Calculated properties

Formula & Symmetry & Case & Method & Remark & Result \\
\hline
(C5H5)Hf[N(CH3)2]3 adsorbed on a bare W(110) slab & - & molecularly adsorbed at 0.88 per nm² & rev-vdW-DF2 & the same calculation in r2SCAN+rVV10 missed its lab check; partly dissociated, with a bond stretched by over 18% & adsorption energy (negative if bound) -3.92 eV \\
O-doped Si$_{3}$Ge (P-4m2, 6.25% of Ge sites substituted, 7.5×10²⁰ cm⁻³) & - & ordered alloy, periodic array of neutral dopants, at the undoped r2SCAN lattice, site symmetry mm2, no spin-orbit coupling & DFT-r2SCAN & not checked against measurements; the valence band edge is ill-defined & calculated mean energy of the impurity band in the gap (above the valence band edge) 0.49 eV; calculated bottom of the impurity band in the gap (above the valence band edge) 0.29 eV; calculated top of the impurity band in the gap (above the valence band edge) 0.81 eV; filling of the impurity band in the gap 0.0 %; share on O of the impurity band in the gap 1 %; share on O's neighbors of the impurity band in the gap 42 % \\
TiN(001)/a-SiO$_{2}$/TiN(001) MIM structure with 1.7 added oxygen atoms per nm² & - & O atom (bonded to 1 Si at 1.59 Å and 1 Ti at 1.88 Å with an angle of 148°; 3.2 Å from the defect's centre; 2.1 Å into the amorphous SiO2 from the electrode's outer plane) at O on N's site (in the electrode's outer plane) in a stack & LAK ΔSCF on r2SCAN geometries & atoms' shifts narrowly missed their lab check; one small model of the interface; the oxide's binding energies are probably too high & core-level O 1s binding energy (from the Fermi level, calibrated to one measured line) 531.03 eV \\
α-cristobalite SiO$_{2}$(101) with a single-silanol density of 4.9 nm⁻² & - & band of the Si-O stretch of OH bonded to Si (mixed with the bend of OH bonded to Si; motion of the slab's own bonds; the lower in wavenumber of 2 such; 2 modes per cell) at the reacting site before the step O-SiMe3* + SiH(NMe2)3 → O-SiH(NMe2)2* + SiMe3(NMe2) (earlier: SiMe3(NMe2) binds at O-H and loses NMe2 as HNMe2), in-plane cell area of 1.6 nm² & rev-vdW-DF2 & not checked against measurements & infrared intensity (per cell, field normal to the surface) 180 km/mol \\
transition state 3 in the aqueous-phase Si–O scission of the SiO$_{2}$ model cluster SiF$_{3}$-OSiH$_{3}$ by H$_{3}$PO$_{4}$ & - & no further explicit waters, etchant at 1 mol/L, associative path; at this point: Si-O breaks & B3LYP-D4/C-PCM & - & Si-O distance (bond to the leaving group) 2.387 Å; magnitude of the imaginary frequency 48 cm-1 \\
amorphous mixed oxide of indium, gallium and zinc in the atomic proportions 4:1:1 & - & O atom (bonded to 2 In and 2 Ga at 1.89 to 2.61 Å), no defects, quench #7 & HSE06 on r2SCAN geometries & such values missed their lab check; a learned potential made the glass & quadrupole coupling C_Q of ¹⁷O 4.79 MHz \\
ferroelectric Pca2_1 HfO$_{2}$(001) film sandwiched between Hf-terminated HfN(111) electrodes under short-circuit conditions & - & 8 cation monolayers, rocksalt HfN epitaxially strained to the ferroelectric, atomically sharp interfaces, monodomain, P referenced to the Fm-3m fluorite phase & PBEsol with a finer k-mesh on r2SCAN+rVV10 geometries & the same calculation in r2SCAN+rVV10 missed its lab check; the electrode is strained by up to 5.8%; includes any change in the interface's bonding & change in the electron barrier on polarization switching (pointing away from the electrode minus toward it) -0.70 eV \\
V$_{2}$N & P$\bar{3}$1m & vacancy-mediated migration of Pd, substitutional on the V site, paired with a V vacancy, chemical potentials limited by the elemental phases or spontaneous vacancy formation, competing compounds neglected & DFT-r2SCAN & this method missed its lab check; diffusion in real samples may be far faster & activation energy of diffusion with equilibrium vacancies (V-rich) 5.05 eV; activation energy of diffusion with equilibrium vacancies (N-rich) 3.41 eV \\
Ge(111), with one H on each top Ge atom, after adsorbing 3.2 H per nm² & - & reaction 1/2 H2(g) → H(surface), 1.25 nm² cell & rev-vdW-DF2//r2SCAN+rVV10 & r2SCAN+rVV10 missed its lab check on metals; a rebuilt layer, which a real surface needn't reach & mean reaction energy (from zero up to this coverage) 0.30 eV; mean reaction energy (from 1.6 per nm² up to this coverage) 0.20 eV \\
GeSi3 & P-4m2 & Na on Si's site, an ordered alloy, on the 2g site with 2 Si + 2 Ge neighbours at a mean 2.38 Å & DD-RSH-CAM & this method missed its lab check & transition level below conduction band (0/-1) 0.15 eV \\
gas-phase reaction RuCl4 + H2O2 → Ru(OOH)Cl3 + HCl & - & - & transition-state theory with Eckart tunneling on ωB97M-V//ωB97X-D3(BJ) & this method missed its lab check on rates; a ground state's spin is unsure; spin-contaminated; part of the path wasn't followed, so the barrier may be higher & log10 of the reaction probability per collision (100 °C, high-pressure limit) -8.1; log10 of the reaction probability per collision (200 °C, high-pressure limit) -7.5; log10 of the reaction probability per collision (300 °C, high-pressure limit) -7.0; log10 of the reaction probability per collision (400 °C, high-pressure limit) -6.6 \\
clean GaN(10$\bar{1}$0) & - & reacted AlMe2Cl (split into CH3AlCl (on Ga and N) and CH3 (on Ga)), areal coverage of 1.01 per square nanometer & r2SCAN on r2SCAN+rVV10 geometries & other products may be lower & shift of the vacuum level by the adsorbate (relative to the adsorbate-free surface) 0.11 eV \\
Mo$_{3}$Si & Pm$\bar{3}$n & Au-for-Mo substitution ($\mathrm{Au_{Mo}}$) & PBEsol on r2SCAN geometries & not checked against measurements & solution energy (against bulk Au and bulk Mo) 2.76 eV \\
bare Pt(111) & - & Ga atom (in CH3Ga; bonded to C, and to 3 Pt of the surface) of reacted GaMe3 (split into CH3Ga (on Pt) and 2 × CH3 (on Pt)), coverage 0.94 per nm² & r2SCAN+rVV10 & other products may be lower & bond length Ga-C 1.94 Å; shortest bond length Ga-Pt (to the surface) 2.44 Å; longest bond length Ga-Pt (to the surface) 2.48 Å; height above the adsorbate-free surface's top heavy atom 1.9 Å \\
Ru(0001) with hcp-site O at one-quarter-monolayer coverage in a (2×2) arrangement & - & band of the W-F stretch of F bonded to W (one mode per cell) at the reacting site after the step WF6 → WF5* + F*, in-plane cell area of 1.0 nm² & rev-vdW-DF2 & not checked against measurements; the product may have lower forms & infrared intensity (per cell, field normal to the surface) 23 km/mol \\
C & Fd-3m & Be on C's site next to Sn on C's site, charge +1, spin 1/2, about Cs symmetry, nucleus: C with 4 C at 1.52 to 1.55 Å, 2.37 Å from the atom with the most spin, mean of 4 alike & DD-PBE0 on HSE06 geometries & - & isotropic ¹³C hyperfine coupling a 8.07 MHz; axial ¹³C hyperfine coupling b (A∥ = a + 2b) 2.97 MHz; net spin on the atom (in its Voronoi cell) 0.020 electrons \\
OsAl & Pm-3m & In on Al's site & PBEsol on r2SCAN geometries & not checked against measurements & solution energy (against bulk In and bulk Al) 2.47 eV \\
elementary step Rh(acac)(CO)$_{2}$(ads) → Rh(acac)(CO)(ads) + CO(ads) on C$_{2}$H$_{5}$-precovered Rh(111) (5.1 C$_{2}$H$_{5}$/nm²) & - & 1.57 nm² cell, acac: acetylacetonate & RPBE//rev-vdW-DF2 & the reactant is unbound in this method, so this means little & activation barrier from the adsorbed reactant 0.30 eV \\
amorphous mixed oxide of indium, gallium and zinc in the atomic proportions 3:1:1 & - & O atom (bonded to 2 In and 1 Ga; 3.55 Å from the defect) at an O vacancy (charge +2; the missing O was bonded to 2 In and 1 Ga; nearest metals Ga at 2.1 Å, In at 2.2 Å, In at 2.3 Å, In at 3.2 Å and Zn at 3.3 Å) & DFT-r2SCAN & not checked against measurements; a learned potential made the glass; includes a lasting rearrangement of the glass; without the cell's charged background, about 0.2 eV higher per unit of positive charge; with the core hole its sign may differ & initial-state O 1s binding-energy shift (relative to its element's mean in the defect-free film) -0.39 eV; initial-state O 1s binding-energy shift (relative to the same atom without the defect) -0.45 eV \\
NiAl & Pm-3m & randomly placed Si atoms on Al sites, 6.1 per 100 lattice sites, or 12% of the Al sites & DFT-PBEsol & - & density 6.15 g/cm³; volume change from the perfect crystal with as many sites (uncertain by 0.5 points or more) -0.8 % \\
amorphous InGaZnO$_{4}$ with a low mass density of 5.24 g cm⁻³ & - & O atom (bonded to 2 In and 1 Zn; 4.00 Å from the defect) at interstitial H (charge +1; as a hydroxyl; nearest metals Ga at 2.4 Å, Ga at 2.6 Å, In at 2.8 Å, In at 3.1 Å and Zn at 3.3 Å) & DFT-r2SCAN & not checked against measurements; a learned potential made the glass; includes a lasting rearrangement of the glass; without the cell's charged background, about 0.2 eV higher per unit of positive charge; with the core hole its sign may differ & initial-state O 1s binding-energy shift (relative to its element's mean in the defect-free film) -0.49 eV; initial-state O 1s binding-energy shift (relative to the same atom without the defect) -0.02 eV \\
zinc-blende ZnSe & F-43m & H on Se's site, charge +1, H relaxed off the site, no free-carrier scattering, 1e20 defects/cm³, 300 K, relaxation-time approximation & PBEsol (partly with r2SCAN force constants) + T-matrix and Boltzmann transport & the same calculation in r2SCAN missed its lab check on dopants that give free carriers; the defect's scattering is probably a little low & phonon frequency (below which 50% of the heat is carried) 0.97 THz; phonon mean free path (below which 50% of the heat is carried) 130 nm \\
beta-Ga$_{2}$O$_{3}$ & C2/m & Na-for-Ga substitution ($\mathrm{Na_{Ga}}$), Ga_oct site, q = 0 & DFT-r2SCAN & rough, as an atom is too loosely held to be harmonic & stretching force constant between Na and O (the nearest O) 6.7 eV/Å²; stretching force constant between Na and O (the 2nd to 3rd nearest O) 4.1 eV/Å²; stretching force constant between Na and O (the 4th nearest O) 2.7 eV/Å²; stretching force constant between Na and O (the 5th nearest O) 2.4 eV/Å²; stretching force constant between Na and O (the 6th nearest O) 1.6 eV/Å² \\
anatase TiO$_{2}$ & - & N-for-O substitution ($\mathrm{N_{O}}$), M$_{tot}$ = 1 μ_B at q = 0, M$_{tot}$ = 0 μ_B at q = -1 & DD-r2SCAN & one charge is never the lowest (negative U); the host also self-traps holes; such barriers missed their lab check, and real ones can be far lower & classical capture barrier from the configuration-coordinate curves (hole capture at charge -1) 0.16 eV; Marcus capture barrier (hole capture at charge -1) 0.12 eV \\
a-GaZnO (Ga:Zn = 1:2) & - & O atom (bonded to 2 Ga and 2 Zn at 1.94 to 2.05 Å), no defects, quench #5 & DFT-r2SCAN & such values missed their lab check; a learned potential made the glass & quadrupole coupling C_Q of ¹⁷O 3.02 MHz; field-gradient asymmetry η 0.58 \\
bixbyite In2O3 & Ia-3 & Mg on In's site, on the In site with 6 O neighbours at a mean 2.19 Å, net spin 1 μB at charge 0 and 0 μB at charge -1, in a metastable form at charge -1 & DD-r2SCAN & the same atoms are lower as another defect; such barriers missed their lab check, and real ones can be far lower & classical capture barrier from the configuration-coordinate curves (electron capture at charge 0) 0.09 eV \\
alpha-quartz GeO2 & P3121 & Y on Ge's site, charge +1, spin 1, about C1 symmetry, nucleus: Ge with 4 O at 1.73 to 1.78 Å, 1.78 Å from the atom with the most spin & DD-PBE0 on HSE06 geometries & a lower, rearranged state exists; the ground state is unsure & quadrupole coupling eQVzz/h of ⁷³Ge -9.73 MHz; net spin on the atom (in its Voronoi cell) -0.006 electrons \\
AlN(10-10), with one NH2 on each top Al and one H on each top N & - & etch step *Al + *NH2 + HCl(g) → *Al-Cl + NH3(g) (HCl turning NH2 into NH3; once the site has reacted with 1 HCl), 0.93 nm² cell & rev-vdW-DF2//r2SCAN+rVV10 & not checked against measurements; includes the relief of any strain from the step before & reaction energy (from the separated reactants to the separated products) 0.67 eV; reaction energy (from the separated reactants to the adsorbed products, before desorption) 2.60 eV \\
pristine palladium (111) substrate & - & C atom (in C6H14NSi; bonded to 3 H and C; one of 4 alike) of reacted SiH3(NiPr2) (split into C6H14NSi (on Pd) and 3 × H (on Pd)), areal coverage of 0.95 per square nanometer & PBEsol ΔSCF on r2SCAN+rVV10 geometries & not checked against measurements; other products may be lower; the hole is probably overscreened in this small cell & core-level C 1s binding-energy shift (relative to C bonded to 3 H and C in gaseous SiH3(NiPr2), after adding the adsorbate-free surface's work function) -0.48 eV \\
wurtzite ZnO & P6$_{3}$mc & Na–Ag complex ($\mathrm{Na_{Zn}}$–$\mathrm{Ag_{Zn}}$), charge -1, spin 1/2, about Cs symmetry, nucleus: O with 2 Zn at 1.92 Å, 1 Ag at 2.02 Å and 1 Na at 2.25 Å, 2.02 Å from the atom with the most spin & PBEsol on HSE06 geometries & sensitive to the k-mesh & isotropic ¹⁷O hyperfine coupling a -15.9 MHz; axial ¹⁷O hyperfine coupling b (A∥ = a + 2b) -34.0 MHz; quadrupole coupling eQVzz/h of ¹⁷O -4.08 MHz; net spin on the atom (in its Voronoi cell) 0.220 electrons \\
free-standing (111) slab of monoclinic (P21/c) Hf$_{0.5}$Zr$_{0.5}$O$_{2}$ with 5 cation layers & - & interleaved Hf and Zr planes, top and bottom surfaces each with 3 HCl adsorbed per 49 Å² cell & one-shot HSE06 on r2SCAN+rVV10 orbitals and geometries & not checked against measurements; sensitive to the arrangement of H & change in ionisation energy from the bare film (from the bulk band edge, mean of both faces) 1.77 eV \\
monoclinic HfO$_{2}$($\bar{1}$11) hydroxylated to 2.3 bridged and 2.3 terminal OH groups/nm² & - & C atom (in C5H5Co; bonded to H, 2 C and Co; one of 5 alike) of the adsorbed product of the step O-H* + CoCp2 → O-Co(C5H5)* + CpH, areal coverage of 0.76 per square nanometer & r2SCAN ΔSCF on r2SCAN+rVV10 geometries & not checked against measurements; the product may have lower forms; functionals disagree widely & initial-state part of the C 1s shift (relative to C bonded to 4 H in gaseous CH4) 1.23 eV \\